First-principles data

Crystal  Case  Theory  Remark  Net Bader charge on the adsorbate [e]  Vacuum level shift on adsorption [eV]
InEt3 adsorbed on hydroxylated wurtzite ZnO(0001), with 5.6 bridging OH per nm²  molecularly adsorbed at 0.92 per nm²  r²SCAN+rVV10  the slab has an unscreened polarization field; at best metastable, as a reacted form is lower in r2SCAN+rVV10; a bond of the surface opens  -0.11  1.32